Calculated properties

According to HSEsol, InSb2Se (R3m, No. 160) has a computed VBM–CBM gap of 0.00 eV.
At the HSE06 level, a Li substitutional on Nb in L12 NbRu3 (site fraction 1/8) shows an electronic DOS in a window of about ±0.4 eV centered on the Fermi energy of 0.815 states/eV per atom.